Simulation summary

r2SCAN+rVV10 predicts that CoTaNbSe$_6$ in Cm, #8 (remark: doubtful: the cell and its end members may not have kept one structure) has an excess enthalpy over a mechanical mixture of C2/m CoTa$_2$Se$_6$ and C2/m CoNb$_2$Se$_6$ of -0.181 meV atom⁻¹.